Calculated properties

Task: estimate the HSE06 result for Mg2AlTaO6 (R3).
Answer: average volume per atom 10.2 A^3/atom

Q: What does r2SCAN give for Mg4RhPd (F-43m)?
A: The bulk elastic modulus is 78 GPa.